Computed values

r²SCAN+rVV10 gives (COS)2(CO2)9 (space group Pc) a net magnetization of 0.00 μB/atom. rev-vdW-DF2 predicts that trigonal Bi2Ge2Te5 has a net magnetization of 0.00 μB/atom. DFT (r2SCAN) gives NaAgTa2O6 (space group C2/m) a net magnetization of 0.00 μB/atom. r²SCAN0 gives Ba7Ca8SnO16 (space group Pmn2_1) a net magnetization of 0.00 μB/atom. HSE06+D3 gives Sm2Mg2NiCuBi4 (space group Pmm2) (remark: 4f moments left out) a net magnetization of 0.00 μB/atom. DFT (r2SCAN) predicts that Sr3Cu2Al2O5Se2 (space group I4/mmm) has a net magnetization of 0.00 μB/atom. r²SCAN+rVV10 gives Pr3P2 (space group R-3m) (remark: 4f moments left out) a net magnetization of 0.00 μB/atom. DFT (r2SCAN) predicts that RhSe2 (rhodium diselenide) (space group Pnma) has a net magnetization of 0.00 μB/atom. DFT (r2SCAN) gives ScIn2GaO6 (space group Pna2_1) a net magnetization of 0.00 μB/atom. DFT (r2SCAN) predicts that Zr13Pd11Cu2Pb13 (space group P1) has a net magnetization of 0.00 μB/atom. DFT (r2SCAN) predicts that SrMgSbI (space group P3m1) has a net magnetization of 0.00 μB/atom. r²SCANh predicts that GaAl4Cr2V5O18 (space group P-1) has a net magnetization of 0.00 μB/atom. r²SCANh predicts that LuBiO3 (space group R3c) has a net magnetization of 0.00 μB/atom. r²SCAN+rVV10 gives Sc3Zr6Ga2Ge6Te (space group P-4m2) a net magnetization of 0.00 μB/atom. r²SCAN+rVV10 predicts that PbSe2O5 (space group P21/c) has a net magnetization of 0.00 μB/atom. DFT (PBEsol) predicts that TiTaCo (space group I4mm) (remark: the magnetic order is undecided) has a net magnetization of 0.00 μB/atom.